According to r²SCAN, Ru2Cu3Al5(100) (#12) (12.1-Å-thick slab) has a density of states within about 0.2 eV of the Fermi level of 0.422 states/eV per atom.
At the PBEsol level, the (11-20) surface of MnCo (P-6m2) (4.9 Å film) (remark: doubtful) shows a density of states within about 0.2 eV of the Fermi level of 1.987 states/eV per atom.
At the PBE level, Fe2PtNi (#47) shows a density of states within about 0.2 eV of the Fermi level of 0.649 states/eV per atom, a mean Fermi velocity of 4.145 10⁵ m/s, a spin polarisation near the Fermi level of -50.76 % and a largest spin moment on one atom of 2.821 μB.
According to PBE, a two-dimensional crystal of PdNb2S3Se3 (#8) (2 ML) has a density of states within about 0.2 eV of the Fermi level of 0.170 states/eV per atom.
According to r2SCAN+rVV10, BiInSb2Te6 (Cm) (remark: doubtful) has a density of states within about 0.2 eV of the Fermi level of 0.047 states/eV per atom.
According to PBEsol, CoNiSi(110) (#216) (5.7-Å-thick slab) has a density of states within about 0.2 eV of the Fermi level of 1.472 states/eV per atom, a spin polarisation near the Fermi level of -60.11 % and a largest spin moment on one atom of 1.534 μB.
At the r²SCAN level, YAuPb(110) (#216) (9.5-Å-thick slab) shows a density of states within about 0.2 eV of the Fermi level of 0.388 states/eV per atom.
According to PW91, a (11-20)-oriented film of antimony (Sb) (thickness of about 9 Å, with substitution of the outermost Sb by Sn) has a density of states within about 0.2 eV of the Fermi level of 0.513 states/eV per atom.